We ran PET-MAD-S 1.6 (machine-learned potential) on a free-standing 2D crystal of W₂MoS₃Se₃ (+2.4% in-plane uniaxial strain perpendicular to the shortest lattice vector) and found that its strain energy is 6.446 meV/atom and its in-plane uniaxial stress (+ tensile, − compressive) is 2.761 N/m.

When orthorhombic Si₂N₂O (Cmc2₁, No. 36) ((010) biaxial strain, ε_∥ = -3.6%, ε_⊥ = 0) is calculated with DFT-PBEsol (remark: without LO-TO splitting), the highest Γ-point phonon frequency is 1089 cm-1.

When ZrTiO4 (P21212) (-0.5% biaxial strain in the (010) plane) is calculated with PET-OMat-S (machine-learned potential), the volume is 12 A^3/atom.

We ran BLYP on Sn5C3 (P-43m) and found that its lowest q = 0 optical phonon frequency ν_opt (minus sign if imaginary) is 64.83 cm-1.

When CsRb2Fe2F7 (I4/mmm) is calculated with DFT (r2SCAN), the largest single-site spin moment (m_max) is 3.680 Bohr magnetons.

We ran DFT (r2SCAN) on orthorhombic Zr₁₁VO₂₄ (Pmm2, No. 25) and found that its computed energy band gap is 0.9 eV.

We ran PBE+D3(BJ) on monoclinic W₂Mo₂S₅Te₃ (Cm, No. 8) ((010) biaxial strain, ε_∥ = +1.5%, ε_⊥ = 0) (remark: doubtful) and found that its m_e* is 0.69 m_e.

We ran DFT (r2SCAN) on hexagonal Nb₅As₆ (P6₃/mcm, No. 193) and found that its volume is 19 A^3/atom.

When HfZrWMo3 (R3m) (+1.5% biaxial strain in the (0001) plane) is calculated with DFT-PBEsol, the volume is 18 A^3/atom.

We ran DFT (r2SCAN) on monoclinic CuSbS₂ (C2/m, No. 12) and found that its electronic DOS g(E_F) is 0.097 states/eV per atom.

We ran PW91 on Cu2CdZnO4 (P4/mmm) and found that its computed energy band gap is 0.0 eV.

We ran DFT-PBEsol on a free-standing 2D crystal of PtSe₂ (+1.2% in-plane biaxial strain) and found that its strain energy is 3.180 meV/atom and its mean in-plane 2D stress (positive = tensile) is 1.112 N/m.

When Na2TaNbO6 (R3) (+1.5% biaxial strain in the (0001) plane, other dimensions held) is calculated with DFT-PBE (remark: doubtful: the k-points may have missed a band edge, or a crossing of bands), the m_e* is 3.05 m_e.

When rhombohedral ordered InSe₀.₅S₀.₅ (R3m, No. 160) (+1.5% (0001) biaxial strain) is calculated with PBE+D3(BJ), the lowest q = 0 optical phonon frequency ν_opt (minus sign if imaginary) is 42.13 cm-1.

We ran DFT-PBEsol on orthorhombic Cs₂Te₃ (Cmc2₁, No. 36) and found that its m_e* is 0.56 m_e.

When orthorhombic Hf₃Zr₄N₇ (Immm, No. 71) is calculated with PET-MAD-S 1.6 (machine-learned potential), the volume is 12 A^3/atom.

When Nb2S5 (Pmm2) is calculated with MACE-MPA-0 (machine-learned potential), the volume is 23 A^3/atom.

When tetragonal Ag₂InGaSe₄ (I4̄, No. 82) is calculated with DFT-PBEsol, the volume is 26 A^3/atom.

When trigonal SnReS₂Se₂ (P3m1, No. 156) (-1% (0001) biaxial strain) is calculated with PBE+D3(BJ), the volume is 21 A^3/atom.

We ran DFT (LDA) on monoclinic SnGe₅ (C2/m, No. 12) (-1% (001) biaxial strain) and found that its strain energy is 2.063 meV/atom and its average in-plane stress (tensile positive) is -1.425 GPa.

We ran HSE06@PBE on a free-standing 2D crystal of BiSbSe₃ and found that its conduction band minimum below the vacuum level is 4.9 eV.

We ran DFT-PBEsol on AgInS2 (Aem2) and found that its energy difference ΔE with respect to the I4̄2d ordered configuration is 37.54 meV/atom.

We ran DFT-PBEsol on Co4MgPb (P-6m2) (at 10 GPa) and found that its volume is 13 A^3/atom.

We ran PBE+D3(BJ) on 1T-TiSe2 (P-3m1) (+1% biaxial strain in the (0001) plane) and found that its ε_zz (z normal to the (0001) plane) is -0.504 %.

When monoclinic RbNaAu₆S₄ (Cm, No. 8) is calculated with DFT-PBEsol, the computed energy band gap is 1.0 eV.

When tetragonal AlCu (P4/mmm, No. 123) ((110) biaxial strain, ε_∥ = +2%, ε_⊥ = 0) is calculated with PET-OMAD-S (machine-learned potential) (remark: doubtful: it relaxed to a cell whose proportions differ from the given one's by over 8%), the strain energy is 8.233 meV/atom and the average in-plane stress (tensile positive) is 4.849 GPa.

When Heusler Ni₂MnSn is calculated with DFT-PBEsol, the density of electronic states g(E) within roughly 0.2 eV on either side of the Fermi level is 0.643 states/eV per atom, the ⟨v_F⟩ is 4.532 10⁵ m/s, the spin polarization near the Fermi level is -25.50 % and the largest single-site spin moment (m_max) is 3.549 Bohr magnetons.

When Hf3NbTi2N6 (C2/m) is calculated with PET-OMAD-S (machine-learned potential), the formation energy from the elements is -1.8 eV/atom.

We ran DFT (r2SCAN) on tetragonal Fe₂MnAlO₆ (P4/mmm, No. 123) (pressure: 8 GPa) and found that its net spin moment is 1.2 μ_B/atom.

We ran vdW-DF-cx on orthorhombic Zr₂CSi (Pmmn, No. 59) and found that its density of electronic states g(E) within roughly 0.2 eV on either side of the Fermi level is 0.265 states/eV per atom.

When mullite-type Bi₂Al₄O₉ (+1% [010] uniaxial strain) is calculated with DFT-PBE, the strain energy is 0.568 meV/atom and the uniaxial stress (+ tensile, − compressive) is 1.434 GPa.

We ran DFT (r2SCAN) on rhombohedral ScAlO₃ (R3c, No. 161) (+2% [11̄00] uniaxial strain) and found that its mean transverse normal strain is -0.616 %.